Simulation summary

formula & symmetry & case & theory & remark & result \\
\hline
orthorhombic AuCs$_{3}$Ge$_{4}$ (001) surface & Pmmn & film thickness 12.2 Å & HSE06 & - & mean nearest-neighbour distance 2.954 Å; geometric slab thickness excluding atomic radii 11.27 Å; minimum distance between any two atoms 2.530 Å \\
AlNbRhRu & - & (110)-oriented film, around 8 Å in thickness & HSE06 & - & calculated E$_{g}$ 0.00 eV \\
tetragonal WO$_{3}$ (tungsten trioxide) & P$\bar{4}$2$_{1}$m & W-site Al, site fraction 1/8 & TASK & - & net spin magnetic moment per cell 3 μB; highest spin magnetic moment among all atomic sites 1.088 μB \\
rhombohedral Ir (iridium) & R$\bar{3}$m & (11$\bar{2}$0) surface, film thickness 10.8 Å & PBEsol & - & surface formation energy 3.29 J m⁻² \\
monoclinic LaO$_{2}$ & C2/m & - & PBEsol & - & atomic volume 15.1 A^3/atom \\
orthorhombic Ag$_{2}$EuSi$_{2}$ & Fmmm & - & PBEsol & - & D(E) averaged from about 0.4 eV below to about 0.4 eV above E$_{F}$ 1.581 states/eV per atom; spin polarization near the Fermi level 82.80 %; highest spin magnetic moment among all atomic sites 6.453 μB \\
MnPdO4 & C2/m & sheet, 2 layers & r²SCAN+rVV10 & not the ground state & ionization potential (IP) 8.05 eV \\
trigonal C$_{3}$Ta$_{4}$V$_{2}$ & P3m1 & neutral vacant C site (site 2 of 3), 36-site supercell, all Δμ = 0 relative to the elemental phases & r²SCAN+SOC & - & formation energy 3.30 eV \\
Mn$_{3}$Sb & - & (111)-oriented film, thickness ≈ 9 Å, Rh substituted for the outermost Mn & PBEsol & - & D(E) averaged from about 0.2 eV below to about 0.2 eV above E$_{F}$ 0.888 states/eV per atom; spin polarization near the Fermi level 18.83 %; highest spin magnetic moment among all atomic sites 2.334 μB \\
Cd3SeTe2 & Cc & (010) surface, 6.7 Å film & HISS & doubtful: it includes the strain energy of another functional's geometry & surface formation energy 0.33 J m⁻² \\
rhombohedral Cu$_{5}$Mg & R32 & - & r2SCAN & - & atomic volume 12.4 A^3/atom \\
hexagonal AgLa$_{5}$Pb$_{3}$ & P6$_{3}$/mcm & - & r²SCAN+SOC & - & calculated E$_{g}$ 0.00 eV \\
KGeVCl6 & P312 & (11-20) surface, 6.5 Å film & PBEsol & - & surface formation energy 0.12 J m⁻² \\
bcc vanadium & - & Pt at a substitutional site, x_Pt = 12.5% & WC & - & D(E) averaged from about 0.4 eV below to about 0.4 eV above E$_{F}$ 1.163 states/eV per atom \\
monoclinic As$_{2}$SSc$_{6}$ (110) surface & C2/m & film thickness 7.0 Å & HSE06 & - & calculated E$_{g}$ 0.00 eV \\
orthorhombic Bi$_{3}$OSr$_{5}$ & Fmmm & - & HSE06 & doubtful: the average over energy may be far from the value at the Fermi level itself, and can even change the other way & D(E) averaged from about 0.4 eV below to about 0.4 eV above E$_{F}$ 0.243 states/eV per atom \\